Compound  Case  Theory  Remark  Result
the reaction AlI3* → AlI2* + I* on Al/Co-terminated CoAl(110) precovered with 6.6 Cl per nm²  0.91 nm² cell  rev-vdW-DF2  the saddle has no imaginary mode on a rigid slab; the layer rearranges into a higher form than its reference, and a lower one may exist  Al-I distance in the transition state (breaking bond) 2.69 Å; net Bader charge on the adsorbate in the transition state 0.49 e; zero-point correction to the forward barrier -0.01 eV
bond scission step AlI₃* → AlI₂* + I* on the Al/Sc-terminated (111) facet of Al₃Sc at an initial coverage of 7.7 Br* per nm²  slab area 1.16 × 10⁻¹⁴ cm² per cell  rev-vdW-DF2  -  Al-I distance in the transition state (breaking bond) 3.91 Å; magnitude of the transition state's imaginary frequency (rigid slab) 13 cm-1; net Bader charge on the adsorbate in the transition state 0.43 e; zero-point correction to the forward barrier -0.01 eV